Calculated properties

We ran BEEF-vdW on rev-vdW-DF2 geometries on an ordered monolayer of the carboxylic acid C7H6O2 (R-COOH → RCOO* + ½ H2, R = phenyl) on bare Pd(111) surface (coverage 3.81 molecules nm⁻², 2 per surface cell) (remark: this kind of calculation missed its lab check; r2SCAN+rVV10's magnetism here may be an artefact; such changes were mostly too negative) and found that its work function change upon coating is -1.23 eV.
We ran DFT-r2SCAN on a C interstitial defect in RhSi [Pnma] (another low-energy site, C with 1 Si and 3 Rh neighbors, 1.50 Å from the nearest ideal Si lattice position) (remark: not checked against measurements) and found that its ΔE vs. r2SCAN ground-state site (C coordinated by 3 Si + 2 Rh, off-site host Si), excl. ZPE is 0.14 eV.
We ran HSE06 on r2SCAN geometries on an O atom (bonded to 1 Ga and 2 Zn; to 2 Ga and 2 Zn without the defect; 2.74 Å from the defect) at an O vacancy holding one H (charge -1; as H on metal; the missing O was bonded to 1 In, 2 Ga and 1 Zn; nearest metals Ga at 1.6 Å, Ga at 1.6 Å, Zn at 2.1 Å, In at 2.1 Å and In at 3.7 Å) in amorphous mixed oxide of indium, gallium and zinc in the atomic proportions 2:1:1 (remark: such values missed their lab check; a learned potential made the glass; it may ionize in a larger cell; metals trap two of the electrons, and in HSE06 such forms are almost never as stable as charge +1) and found that its ¹⁷O quadrupolar coupling constant C_Q is -4.32 MHz.
We ran harmonic transition-state theory on r2SCAN+rVV10//rev-vdW-DF2 on the reaction SiH3CH3* → SiH2CH3* + H* on Ni-terminated δ-Ni2Si(100) (axes b < a < c) precovered with 7.6 CH3 per nm² (1.05 nm² cell) (remark: the same calculation in rev-vdW-DF2 missed its lab check on clean surfaces' barriers; the layer rearranges into a higher form than its reference, and a lower one may exist; the search may have missed a lower arrangement of the layer; getting through the layer probably has a higher barrier) and found that its decadic logarithm of the forward rate coefficient in s⁻¹ at 200 °C is 7.1, its decadic logarithm of the forward rate coefficient in s⁻¹ at 300 °C is 7.6, its decadic logarithm of the forward rate coefficient in s⁻¹ at 400 °C is 8.0 and its log10 of the reactive sticking coefficient at 300 °C, neglecting site blocking by the layer is -5.2.